First-principles data

ordered TiIBr₀.₅Cl₀.₅ (Pmn2₁, #31) was studied in r²SCAN+U+rVV10 shifted to the HSE06 gap, where its real part of the refractive index for E ∥ a at 589 nm equals 2.16, its b-axis refractive index at 589 nm equals 2.18 and its real part of the refractive index for E ∥ c at 589 nm equals 2.04. Ba2PdPt3Sb4 (P-4m2) was studied in r2SCAN, where its unscreened Drude plasma energy equals 4.11 eV, its minimum unscreened plasma energy over polarizations equals 2.42 eV, its energy of the lowest-lying plasmon equals 12.12 eV, its quasi-static Q_LSPR (−ε1/ε2) at 633 nm equals 0.26, its solar absorptance αs (opaque) equals 45 % and its visible light transmittance of a 10 nm film equals 44 %.